DFT results

monoclinic GeIrO3 (Pm) / r2SCAN (remark: the magnetic order is undecided) / maximum local magnetic moment 0.23 Bohr magnetons / saturation magnetization 0.02 T / magnitude of the spin polarisation of the Fermi-level density of states 4 % / energy of the lowest non-ferromagnetic order relative to the ferromagnetic state -6 meV per magnetic atom
hexagonal Fe4PdRe3 (P-6m2) / r2SCAN / maximum local magnetic moment 2.76 Bohr magnetons / saturation magnetization 0.00 T / magnitude of the spin polarisation of the Fermi-level density of states 0.00 % / energy of the lowest non-ferromagnetic order relative to the ferromagnetic state -198 meV per magnetic atom
orthorhombic O4SiV2 (Fddd) / r2SCAN / maximum local magnetic moment 2.13 Bohr magnetons / saturation magnetization 0.00 T / energy of the lowest non-ferromagnetic order relative to the ferromagnetic state -148 meV per magnetic atom
monoclinic Fe3In4MnO12 (P2_1/m) / r2SCAN+U+rVV10 / maximum local magnetic moment 3.86 Bohr magnetons / saturation magnetization 0.00 T / energy of the lowest non-ferromagnetic order relative to the ferromagnetic state -187 meV per magnetic atom
LiMnTe2 (I-42d) / r2SCAN / maximum local magnetic moment 4.08 Bohr magnetons / saturation magnetization 0.38 T / magnitude of the spin polarisation of the Fermi-level density of states 100 % / energy of the lowest non-ferromagnetic order relative to the ferromagnetic state 89.2 meV per magnetic atom
GeRuSiO6 (P21/c) / r2SCAN / maximum local magnetic moment 1.06 Bohr magnetons / saturation magnetization 0.00 T / energy of the lowest non-ferromagnetic order relative to the ferromagnetic state -9 meV per magnetic atom
tetragonal As4Ba3Fe4P2Zn2 (I4/mmm) / r2SCAN / maximum local magnetic moment 2.77 Bohr magnetons / saturation magnetization 0.00 T / magnitude of the spin polarisation of the Fermi-level density of states 0.00 % / energy of the lowest non-ferromagnetic order relative to the ferromagnetic state -346 meV per magnetic atom
triclinic Cu5FTe2 (P1) / r2SCAN+rVV10 / maximum local magnetic moment 0.68 Bohr magnetons / saturation magnetization 0.01 T / magnitude of the spin polarisation of the Fermi-level density of states 16 % / energy of the lowest non-ferromagnetic order relative to the ferromagnetic state -38 meV per magnetic atom
monoclinic Al2FeGe (P2_1/m) / r2SCAN / maximum local magnetic moment 1.44 Bohr magnetons / saturation magnetization 0.00 T / magnitude of the spin polarisation of the Fermi-level density of states 0.00 % / energy of the lowest non-ferromagnetic order relative to the ferromagnetic state -25 meV per magnetic atom
rhombohedral H12Rh2TiY (R-3m) / r2SCAN / maximum local magnetic moment 0.28 Bohr magnetons / saturation magnetization 0.05 T / magnitude of the spin polarisation of the Fermi-level density of states 22 % / energy of the lowest non-ferromagnetic order relative to the ferromagnetic state 8 meV per magnetic atom
tetragonal As3Li3MgMn4Si (P4mm) / r2SCAN / maximum local magnetic moment 3.67 Bohr magnetons / saturation magnetization 0.00 T / magnitude of the spin polarisation of the Fermi-level density of states 0.00 % / energy of the lowest non-ferromagnetic order relative to the ferromagnetic state -342.5 meV per magnetic atom
cubic CCr3Sn (Pm-3m) / r2SCAN / maximum local magnetic moment 2.46 Bohr magnetons / saturation magnetization 0.00 T / magnitude of the spin polarisation of the Fermi-level density of states 0.00 % / energy of the lowest non-ferromagnetic order relative to the ferromagnetic state -29.8 meV per magnetic atom
AlMo3O6 (R-3) / r2SCAN+U / maximum local magnetic moment 1.73 Bohr magnetons / saturation magnetization 0.00 T / energy of the lowest non-ferromagnetic order relative to the ferromagnetic state -317 meV per magnetic atom
Ca2Fe2As3P (Pm) / r2SCAN / maximum local magnetic moment 2.70 Bohr magnetons / saturation magnetization 0.00 T / magnitude of the spin polarisation of the Fermi-level density of states 0.00 % / energy of the lowest non-ferromagnetic order relative to the ferromagnetic state -267 meV per magnetic atom
V3Mn4Ga (Im-3m) / BEEF-vdW / maximum local magnetic moment 1.23 Bohr magnetons / saturation magnetization 0.25 T / magnitude of the spin polarisation of the Fermi-level density of states 78 %
monoclinic CoCu2Se3 (Cm) / r2SCAN+rVV10 (remark: the magnetic order is undecided) / maximum local magnetic moment 2.11 Bohr magnetons / saturation magnetization 0.00 T / magnitude of the spin polarisation of the Fermi-level density of states 1 % / energy of the lowest non-ferromagnetic order relative to the ferromagnetic state -26 meV per magnetic atom
orthorhombic CoF6Nb (Cmmm) / r2SCAN+U (remark: the magnetic order is undecided) / maximum local magnetic moment 2.60 Bohr magnetons / saturation magnetization 0.33 T / energy of the lowest non-ferromagnetic order relative to the ferromagnetic state 0.0 meV per magnetic atom
rhombohedral Al6Ni6O18SrTi (R-3) / HSE06 / maximum local magnetic moment 1.66 Bohr magnetons / saturation magnetization 0.00 T / energy of the lowest non-ferromagnetic order relative to the ferromagnetic state -38.9 meV per magnetic atom
cubic CaCu3O4 (Pm-3n) / r2SCAN / maximum local magnetic moment 0.52 Bohr magnetons / saturation magnetization 0.00 T / energy of the lowest non-ferromagnetic order relative to the ferromagnetic state -52 meV per magnetic atom
triclinic Cu2HfRu5 (P1) / r2SCAN (remark: the magnetic order is undecided) / maximum local magnetic moment 0.21 Bohr magnetons / saturation magnetization 0.00 T / magnitude of the spin polarisation of the Fermi-level density of states 1 % / energy of the lowest non-ferromagnetic order relative to the ferromagnetic state 0.0 meV per magnetic atom
orthorhombic InO3V (I2_12_12_1) / r2SCAN+U (remark: the magnetic order is undecided) / maximum local magnetic moment 1.56 Bohr magnetons / saturation magnetization 0.40 T / energy of the lowest non-ferromagnetic order relative to the ferromagnetic state -1 meV per magnetic atom
tetragonal Gd2Ni2O5 (P4/mmm) / r2SCAN+U / maximum local magnetic moment 6.96 Bohr magnetons / saturation magnetization 0.00 T / energy of the lowest non-ferromagnetic order relative to the ferromagnetic state -92 meV per magnetic atom
tetragonal Cr2Zr (I4_1/amd) / r2SCAN / maximum local magnetic moment 2.65 Bohr magnetons / saturation magnetization 0.00 T / magnitude of the spin polarisation of the Fermi-level density of states 0.00 % / energy of the lowest non-ferromagnetic order relative to the ferromagnetic state -89.7 meV per magnetic atom
tetragonal CrMoO6Ti (P4_2nm) / r2SCANh / maximum local magnetic moment 2.42 Bohr magnetons / saturation magnetization 0.50 T / energy of the lowest non-ferromagnetic order relative to the ferromagnetic state 5 meV per magnetic atom
monoclinic Lu2O5V (P2_1/m) / r2SCAN+U (remark: the magnetic order is undecided) / maximum local magnetic moment 0.74 Bohr magnetons / saturation magnetization 0.11 T / energy of the lowest non-ferromagnetic order relative to the ferromagnetic state 0.0 meV per magnetic atom
monoclinic CoF4Sn (C2/c) / r2SCAN+U+rVV10 / maximum local magnetic moment 2.63 Bohr magnetons / saturation magnetization 0.00 T / energy of the lowest non-ferromagnetic order relative to the ferromagnetic state -15 meV per magnetic atom
monoclinic La3Si5Y2 (C2/m) / r2SCAN (remark: the magnetic order is undecided) / maximum local magnetic moment 0.08 Bohr magnetons / saturation magnetization 0.03 T / magnitude of the spin polarisation of the Fermi-level density of states 4 %
wurtzite MnO (P63mc) / HSE06 / maximum local magnetic moment 4.02 Bohr magnetons / saturation magnetization 0.00 T / energy of the lowest non-ferromagnetic order relative to the ferromagnetic state -167 meV per magnetic atom; vs measured: MnO (Fm-3m): ordered moment 4.58 μB (for Mn)
MoF5 (C2/m) / r2SCAN+U+rVV10 / maximum local magnetic moment 0.50 Bohr magnetons / saturation magnetization 0.00 T / energy of the lowest non-ferromagnetic order relative to the ferromagnetic state -19 meV per magnetic atom
monoclinic ruthenium trioxide (P2_1) / r2SCAN+rVV10 / maximum local magnetic moment 0.57 Bohr magnetons / saturation magnetization 0.00 T / energy of the lowest non-ferromagnetic order relative to the ferromagnetic state -78 meV per magnetic atom
orthorhombic CrGe2V (Cmmm) / r2SCAN / maximum local magnetic moment 2.54 Bohr magnetons / saturation magnetization 0.21 T / magnitude of the spin polarisation of the Fermi-level density of states 3 %
monoclinic MnO5ScTi (P2_1/c) / r2SCAN+U / maximum local magnetic moment 3.31 Bohr magnetons / saturation magnetization 0.48 T / energy of the lowest non-ferromagnetic order relative to the ferromagnetic state 1 meV per magnetic atom